DFT results

tetragonal Ru2SrP2 (I4/mmm), neutral Ru-on-P antisite defect, 25-atom supercell, referenced to the pure elements
functional: r²SCAN
defect formation energy: 4.4 eV

(100) monoclinic Sn3Pt7 surface (C2/m), 7.6 Å thick film
functional: HSE
calculated band-gap energy: 0.0 eV

(100) tetragonal NiTiBaAs2 surface (I-4m2), 8.0 Å thick film
functional: PBEsol+SOC
net magnetic moment μ: 0.1 Bohr magnetons per atom

orthorhombic TaAg3Se2Te2 (Cmm2), neutral interstitial Ta, calculated in a cell of 32 atoms
functional: HSE
remark: doubtful
calculated largest gap near EF: 0.465 eV